Calculated properties

According to PBEsol+D3(BJ), Zn3SiGe2P6 (C2) (remark: doubtful: it includes the strain energy of another functional's geometry) has an enthalpy of mixing ΔH_mix from the P-4m2 end members ZnGeP2 and ZnSiP2 of -0.604 meV/atom.